We ran PBEsol+D3 on C6H3Cl2NO2 in P21/m (at 4 GPa) and found that its electron effective mass is 1.92 m_e.